First-principles data

According to DFT (PBEsol), BiInNi2 (space group Pmn21) (+2.4% uniaxial deformation along [010]) has a lattice constant a of 3.948 Å, a lattice constant b of 6.589 Å, a lattice constant c of 5.244 Å, a density of 10.74 g/cm³, a mean distance to the nearest neighbour of 2.584 Å and a shortest distance from Ni to its first shell of neighbours of 2.495 Å.